Computed values

[r²SCAN+rVV10] LiHf4S7 [R3m]: bulk modulus B = 50 GPa
[DFT (PBEsol)] (221)-oriented Au3Hg surface [Pm-3m]: surface energy σ = 0.82 J/m²
[a photodiode's simulation (drift-diffusion, with HSE06's gap and carriers and r²SCAN+rVV10's spectrum)] RbNbS2 [P63/mmc], wavelength: 850, thickness: 1500, diameter: 20, bias: 2, gap: HSE06, bands: hse06: quantum efficiency under 850 nm illumination = 0.00 %, efficiency-bandwidth product = 0.00 GHz
[DFT (r2SCAN)] CaAs2O6 [P63/mcm]: D_calc = 4.57 g cm⁻³, signed distance to the hull of all other phases (positive above) = 6 meV/atom, cohesive energy (E_coh) = 4.69 eV/atom
[DFT (r2SCAN)] Ta5W2Mo2B2 [Cmmm]: D_calc = 15.26 g cm⁻³, Fermi-level density of states = 0.37 per eV per atom
[DFT (r2SCAN)] BeAlF5 [C2/c]: mean atomic volume = 10.7 A^3/atom
[DFT-LDA] MgPdAs [F-43m]: E_form = -0.59 eV/atom
[DFT (r2SCAN)] WRuB4 [P-6m2]: spin polarization of the current (negative for minority spin) = 0.00 %, min. plasma freq. over all directions = 3.68 eV, largest principal plasma frequency = 7.14 eV, ρλ = 10.7 10⁻¹⁶ Ω m², best-axis resistivity scaling figure of merit ρ_0 × λ = 6.0 10⁻¹⁶ Ω m², product of bulk resistivity and mean free path along the least favourable axis = 17.4 10⁻¹⁶ Ω m²
[hybrid DFT (HSE06)] AgMg4V3O12 [I-42d], temperature: 300: phonon thermal conductivity κ_ph at 300 K in the best heat-conducting direction, calculated with HSE06 = 2.94 W/(m K), mean lattice contribution to the thermal conductivity at 300 K with all elements monoisotopic (Boltzmann equation, HSE06) = 2.67 W/(m K), τ_4ph⁻¹/τ_tot⁻¹ for heat-carrying phonons at T = 300 K (HSE06, Boltzmann equation) = 7.4 %, phonon mean free path at 50% cumulative lattice thermal conductivity at 300 K (BTE, HSE06) = 23.0 nm, HSE06 lattice thermal conductivity in the a direction at 300 K from the phonon BTE = 2.94 W/(m K), lattice thermal conductivity along the b axis at 300 K from the Boltzmann transport equation with HSE06 = 2.94 W/(m K)
[hybrid DFT (HSE06)] Li3Sr3La5O12 [Pm]: high-frequency dielectric constant = 3.90, frequency of the lowest-lying optic mode at the zone centre = 38 cm⁻¹, wavenumber of the highest vibrational mode at the Brillouin zone center with TO–LO splitting = 614 cm⁻¹
[r²SCAN+rVV10] ordered Ge0.5Si0.5As [R3m]: modulus of rigidity = 26 GPa, Young's modulus E = 64 GPa
[DFT (r2SCAN)] Li2BiInS4 [P2/c]: high-frequency dielectric constant = 9.15, min. optical phonon freq. = 50 cm⁻¹, wavenumber of the highest vibrational mode at the Brillouin zone center with TO–LO splitting = 328 cm⁻¹, greatest of the three principal refractive indices = 3.17, ⟨Z*⟩(In) = 4.91 e
[Boltzmann equation in r²SCAN+rVV10] Ge6W8Mo3As6Te5Se2S15 [P3]: proportion of κ_L due to wave-like phonon tunnelling at 300 K (Boltzmann equation, r2SCAN) = 2.00 %, mean ratio of phonon line width to phonon frequency at 300 K (DFT-BTE, r2SCAN) = 0.30 %, mean phonon thermal conductivity κ_ph at 300 K calculated using r2SCAN with van der Waals corrections = 33.7 W/(m K)
[r²SCAN+rVV10] Be2GeS4 [I-42m]: E_form = -0.85 eV/atom
[r²SCAN+rVV10] (111)-oriented Cs2RbAsTe3 surface [C2/c]: surface energy σ = 0.25 J/m²
[r²SCAN+rVV10] borazine (B3N3H6): magnetic moment = 0.00 μB per atom
[DFT (r2SCAN)] Be2GeO4 [Pc]: computed E_g (direct) = 4.70 eV
[DFT (r2SCAN)] baddeleyite-type TiO2 [P21/c]: magnetic moment = 0.00 μB per atom
[DFT (r2SCAN)] WCoSn [F-43m]: E_form = 0.39 eV/atom
[r²SCAN+D4] Zr [R-3m]: magnetic moment = 0.00 μB per atom
[hybrid DFT (HSE06)] MoO2F2 [Fmm2]: computed band gap = 4.38 eV
[DFT (r2SCAN)] ScMn2Co4Ga [P4/mmm], (001) surface: surface energy σ = 1.92 J/m²
[TASK] InPS4 [I-4]: computed E_g,dir^TASK − E_g,fund^TASK = 0.00 eV
[DFT (r2SCAN)] TiTa13C7 [P3]: E_form = -0.71 eV/atom
[DFT (r2SCAN)] orthorhombic SrTcO3: D_calc = 6.27 g cm⁻³, signed distance to the hull of all other phases (positive above) = -61 meV/atom, cohesive energy (E_coh) = 5.74 eV/atom
[DFT (r2SCAN)] Be3As2 [P-4m2]: mean atomic volume = 14.7 A^3/atom
[r²SCAN+rVV10] Tl2ScInS4 [R-3m]: E_form = -1.16 eV/atom
[r²SCAN+U] CdNpO4 [Cmmm]: maximum atomic magnetic moment μ_max = 0.96 Bohr magnetons, saturation magnetisation μ_0M_s = 0.00 T, E(lowest non-FM order) − E(FM) = -6 meV per magnetic atom
[r²SCAN+rVV10] GeS2 [Pmc21]: signed distance to the hull of all other phases (positive above) = 30 meV/atom
[a photodiode's simulation (drift-diffusion, with HSE06's gap and AMSET on r²SCAN's bands)] ordered ZnTe0.5S0.5 [I-42d], wavelength: 405, thickness: 500, diameter: 20, bias: 1.2, gap: HSE06, bands: semilocal: quantum efficiency under 405 nm illumination = 94 %, photocurrent density at saturation = 8524.1 A/cm²
[DFT (r2SCAN)] W2OsIr [Pmm2]: magnetic moment = 0.00 μB per atom
[G0W0@r²SCAN] ZrSe2S [P21/m]: electron Fermi-surface complexity factor from one-shot GW = 4.7, G0W0 electron effective mass along the lightest direction = 0.11 m0, m_e* (G0W0, heaviest direction) = 2.86 m0, assured n-type complexity factor calculated with G0W0 = 4.7, assured DOS mass m_d* for electrons from G₀W₀ = 0.87 m0